Simulation summary

Calculations on the decomposition of surface-bound CH3CH2CH2CH2 to surface-bound CH3CH2CH2CH and hydrogen adatom on Ir(100) with r²SCAN+rVV10//rev-vdW-DF2 (remark: not checked against measurements) yield a reaction energy (each species adsorbed separately) of -0.51 eV.
With DFT-r2SCAN, we obtain for P-site Ga at the 90° In-core Shockley partial in indium phosphide (F-43m) (Burgers vector 1/6⟨112⟩, line along ⟨110⟩, glide plane (111), core structure: glide set, with the double-period reconstruction, one defect per 16.7 Å of line) (remark: this method missed its lab check in Si) a binding energy to the dislocation (positive if they attract, charge 0) of 1.76 eV.
Calculations on an ordered alloy with Si on 1 of 8 Ga sites in GaN (P63mc) (wurtzite structure, neutral Ga7SiN8 cell of symmetry P3m1, in tension along [0001], other stresses relaxed) with DFT-r2SCAN yield a distance between the Ga-N neighbours that the load stretches most (at 0% tensile strain) of 1.987 Å, a distance between the Ga-N neighbours that the load stretches most (at 1% tensile strain) of 2.001 Å, a distance between the Ga-N neighbours that the load stretches most (at 2.5% tensile strain) of 2.024 Å, a distance between the Ga-N neighbours that the load stretches most (at 5% tensile strain) of 2.074 Å, a distance between the Ga-N neighbours that the load stretches most (at 7.5% tensile strain) of 2.152 Å and a distance between the Ga-N neighbours that the load stretches most (at 10% tensile strain) of 2.272 Å.
Calculations on a ferroelectric Pca2_1 Hf0.5Zr0.5O2(001) film sandwiched between Mo(110) electrodes under short-circuit conditions (8 cation planes thick, ordered alloy, bcc Mo strained to fit the film, abrupt single-domain model, polarization counted from cubic fluorite, with Mo in place of all the outermost cations and 1 O added for each outermost cation at its top interface, at the bottom electrode) with PBEsol with a finer k-mesh on r²SCAN+rVV10 geometries (remark: the same calculation in r2SCAN+rVV10 missed its lab check; sensitive to spin; includes any change in the interface's bonding) yield a change in the electron barrier on polarization switching (pointing away from the electrode minus toward it) of 0.21 eV.
Calculations on an O atom (bonded to 3 In at 2.07 to 2.08 Å) in non-crystalline In-Zn oxide of metal composition In:Zn = 5:1 (defect-free, melt-quenched sample 6) with HSE06 on r²SCAN geometries (remark: such values missed their lab check; a learned potential made the glass) yield a quadrupole coupling C_Q of ¹⁷O of 5.88 MHz.
Calculations on WS2 (6 layers) in stacking configuration AbA→BcB→CaC→AbA→BcB→AbA (stacking written from the bottom layer up, anion sites capitalized) with optB86b-vdW (remark: not checked against measurements) yield a mean electrostatic potential at layer 2's atoms minus layer 1's (from the bottom) of -49.6 mV, a mean electrostatic potential at layer 3's atoms minus layer 2's (from the bottom) of -57.5 mV, a mean electrostatic potential at layer 4's atoms minus layer 3's (from the bottom) of -57.7 mV, a mean electrostatic potential at layer 5's atoms minus layer 4's (from the bottom) of -56.9 mV and a mean electrostatic potential at layer 6's atoms minus layer 5's (from the bottom) of 48.8 mV.
Calculations on an unsupported (111) film with a thickness of 3.1 nm, made of copper (Fm-3m) (15 atomic planes, ordered array of 9 O adatoms per nm² on the upper surface) with PBEsol on rescaled r²SCAN geometries (remark: not checked against measurements) yield an adsorption energy per O atom (against ½ O2, negative if bound, without zero-point energy) of -1.14 eV.
Calculations on the N2H4* → NH2NH* + H* step on an Ru(0001) slab with 3.1 Me-amd per nm² already adsorbed (1.59 nm² cell, Me-amd: N,N'-dimethylacetamidinate) with r²SCAN+rVV10//rev-vdW-DF2 (remark: the same calculation in rev-vdW-DF2 missed its lab check on clean surfaces' barriers; any barrier to entering the layer is left out) yield an energy of the transition state relative to the gas-phase reactant of -0.04 eV.
Calculations on Cu-precovered (5.5 nm⁻²), Al-terminated θ-CuAl2(001) with adsorbed CuCl (in-plane cell area 1.46 nm²) with rev-vdW-DF2 (remark: an adsorbed state may be short-lived; the layer has a lower arrangement that the search missed) yield a shortest bond from adsorbate Cu to surface Al of 2.40 Å, a shortest bond from adsorbate Cu to surface Cu of 2.44 Å, a shortest bond from adsorbate Cl to surface Al of 2.28 Å and a Cu-Cl bond length within the adsorbate of 2.34 Å.
With HSE06 (relaxed in HSE06), we obtain for interstitial F in amorphous Ga-Zn oxide (Ga:Zn = 5:1) (at a site where it rests at charge -1 as a fluoride ion, with F bonded to Ga at 1.94 Å, Ga at 1.95 Å, Fermi level at the conduction band minimum, against ½F2) (remark: a learned potential made the glass; not checked against measurements; one site in one model) a formation energy (charge -1) of -3.49 eV.
With r²SCAN+rVV10, we obtain for HfS2 (P-3m1) with P on 1.04% of the S sites (3.1×10²⁰ cm⁻³) (bulk, supercell model with neutral dopants, fixed undoped r2SCAN+rVV10 lattice, Wyckoff site symmetry 3m) (remark: not checked against measurements) a mean nearest-neighbor distance of P of 2.572 Å, a displacement of P from the lattice site of 0.05 Å, a magnetic moment per dopant of 1 μB and a mean nearest-neighbor distance of the replaced atom in the undoped host of 2.539 Å.
With harmonic transition-state theory on RPBE//rev-vdW-DF2, we obtain for the reaction Al(N(CH3)3)* → Al* + N(CH3)3* on Rh(111) precovered with 9.9 AlCl per nm² (in-plane cell area 1.01 nm²) (remark: the surface itself rearranges; the layer rearranges into a higher form than its reference, and a lower one may exist; an adsorbed state may be short-lived; the saddle has no imaginary mode on a rigid slab) a log10 of the forward rate constant in s⁻¹ (200 °C) of 8.3, a log10 of the forward rate constant in s⁻¹ (300 °C) of 9.2 and a log10 of the forward rate constant in s⁻¹ (400 °C) of 9.8.
Calculations on SiH3CH3 adsorbed on Si-terminated IrSi(011) (axes b < a < c) precovered with 8.9 Cl per nm² (1.57 nm² cell) with optB88-vdW//rev-vdW-DF2 (remark: the same calculation in rev-vdW-DF2 missed its lab check on clean surfaces; it may split as it lands) yield a change in adsorption energy from the clean surface (positive if weaker) of 0.04 eV.
With PBEsol on HSE06 geometries, we obtain for a Mo-on-Si substitution (Mo_{Si}) in 3C-silicon carbide (F-43m) (3C polytype, charge 0, spin 1, about Td symmetry, nucleus: C with 3 Si at 1.87 Å and 1 Mo at 2.03 Å, 2.03 Å from the atom with the most spin, mean of 4 alike) an isotropic ¹³C hyperfine coupling a of -10.4 MHz, an axial ¹³C hyperfine coupling b (A∥ = a + 2b) of -0.19 MHz and a net spin on the atom (in its Voronoi cell) of 0.047 electrons.
Calculations on the reaction Si-CH3 + CH3OH → Si-OCH3 + CH4 of one molecule with one Si-CH3 bond in porous methylated silica glass (SiCOH) containing two CH3 groups per three Si (modeled by Si27C18O45H54) (attack on Si bonded to 3 O and 1 C, cleaving one typical 1.84 Å bond to C that carries 3 H and 1 Si, at 109°, 111° and 112° to that bond) with r²SCAN+rVV10 (remark: the glass is a bond-switching model) yield a zero-point correction to the energy of the molecule beside the bond before it reacts (relative to the free gas and the empty glass) of 0.04 eV, a zero-point correction to the transition-state energy (relative to the free gas and the empty glass) of -0.07 eV and a zero-point correction to the reaction energy (from the free gas and the empty glass, with the by-product removed to the gas) of -0.02 eV.
With DFT-r2SCAN, we obtain for an O atom (bonded to 3 In and 1 Zn at 2.10 to 2.34 Å) in amorphous In-Zn oxide (In:Zn = 1:1) (defect-free, quenched sample 7) (remark: such values missed their lab check; a learned potential made the glass) a quadrupole coupling C_Q of ¹⁷O of -3.30 MHz and a field-gradient asymmetry η of 0.50.